Simulation summary

| formula | symmetry | system | theory | result |
|---|---|---|---|---|
| Yb₂CN₂O₂ | P-3m1, #164 | C-site Si, 1 of 4 replaced | PBEsol | electronic DOS in a window of about ±0.4 eV centered on the Fermi energy 3.241 states/eV per atom |
| 4Hc-TaSe2 | P63mc | - | optPBE-vdW | electronic DOS in a window of about ±0.4 eV centered on the Fermi energy 0.676 states/eV per atom |
| Ta2NbGa2 | P4/mbm | Hf substituting for Ta, 1 in 12 | r²SCAN | electronic DOS in a window of about ±0.4 eV centered on the Fermi energy 0.374 states/eV per atom |
| Co₄LiZnGe₂ | P4/mmm, #123 | - | PBEsol | electronic DOS in a window of about ±0.4 eV centered on the Fermi energy 0.533 states/eV per atom; ΔH_mix relative to Co₂ZnGe (P4/mmm) and Co₂LiGe (P4/mmm) -47.37 meV atom⁻¹ |